Computed values

formula; case; method; remark; shortest bond length between an O atom of the adsorbate and an La atom of the surface [Å]; largest-magnitude change in O-O bond length on adsorption (signed) [Å]
O₃ adsorbed on fluorinated hexagonal La₂O₃(0001) with 15.0 F per nm²; molecular adsorbate, areal density 0.83 nm⁻²; r²SCAN+rVV10; "one of several forms of this termination; the surface is metastable, as it has a lower form; a bond of the surface opens"; 2.52; 0.195